Computed values

| formula | space group | system | functional | result |
|---|---|---|---|---|
| ZrMoN2 | P4/mmm | - | GGA-PBEsol | bulk elastic modulus 306 GPa |
| NbW₂MoSe₈ | No. 25 | -1.2% uniaxial strain along [001] | PBE+D3(BJ) | longest W–X distance (X = first-shell neighbor) 2.544 Å; mean ε_trans 0.230 % |
| Al₂Ga₄P₃As₃ | No. 1 | -3% uniaxial strain along [010], other dimensions held | GGA-PBEsol | calculated VBM–CBM gap 0.98 eV |
| TaVCN | No. 156 | +3% biaxial strain in the (10-10) plane | GGA-PBE | calculated VBM–CBM gap 0.00 eV |